Calculated properties

| Compound | Space group | Functional | Result |
|---|---|---|---|
| Mg3Cs2Br8 | No. 12 | r²SCAN+rVV10 | electron mass (along b) 0.38 m_e; electron mass (along a) 0.39 m_e; electron mass (normal to the ab plane) 0.43 m_e |
| CsLiRuCl6 | P312 | r²SCAN+rVV10 | electron mass (in the ab plane) 8.4 m_e; electron mass (along c) 12 m_e |
| KPbCrCl6 | P312 | r²SCAN+U+rVV10 | electron mass (in the ab plane) 12 m_e; electron mass (along c) 7.9 m_e |
| DyTb2Li3S6 | No. 12 | r²SCAN | electron mass (along a) 0.44 m_e; electron mass (along b) 0.44 m_e; electron mass (normal to the ab plane) 0.54 m_e |
| AuLiBr2 | No. 166 | r²SCAN+rVV10 | electron mass (in the ab plane) 1.4 m_e; electron mass (along c) 0.18 m_e |
| Pt2SeS3 | C2/m | r²SCAN+rVV10 | electron mass (along b) 0.40 m_e; electron mass (at 5° from c) 0.60 m_e; electron mass (at 5° from the normal to the bc plane) 1.4 m_e |
| KNBr | No. 12 | r²SCAN+rVV10 | electron mass (at 17° from c) 2.4 m_e; electron mass (at 17° from the normal to the bc plane) 7.1 m_e; electron mass (along b) 10 m_e |
| Sr2CrCl6 | P21/c | r²SCAN+U+rVV10 | electron mass (at 12° from c) 15 m_e; electron mass (along b) 30 m_e |
| Mn2NaAsO6 | No. 146 | r²SCAN+U | electron mass (in the ab plane) 3.4 m_e; electron mass (along c) 5.7 m_e |
| InRa2O3F | No. 129 | r²SCAN | electron mass (in the ab plane) 0.27 m_e; electron mass (along c) 0.46 m_e |
| UAg2Y2Se6 | No. 2 | r²SCAN+rVV10 | electron mass (at 13° from the normal to the ac plane) 1.9 m_e; electron mass (at 21° from c) 2.4 m_e; electron mass (at 20° from the normal to the bc plane) 9.1 m_e |
| RhGaS3 | No. 62 | r²SCAN | electron mass (along b) 0.64 m_e; electron mass (along a) 1.0 m_e; electron mass (along c) 4.4 m_e |
| KH2SCl | Pmma | r²SCAN+rVV10 | electron mass (along c) 0.47 m_e; electron mass (along b) 0.49 m_e; electron mass (along a) 0.51 m_e |
| NiZnNa2F6 | No. 14 | r²SCAN+U | electron mass (along b) 2.5 m_e; electron mass (along a) 3.2 m_e; electron mass (normal to the ab plane) 12 m_e |
| C10H10N2O4 | No. 14 | r²SCAN+rVV10 | electron mass (along b) 1.2 m_e; electron mass (along c) 4.8 m_e |
| Hf3O3N2 | No. 8 | r²SCAN | electron mass (along b) 0.40 m_e; electron mass (at 28° from the normal to the ab plane) 4.3 m_e; electron mass (at 28° from a) 7.9 m_e |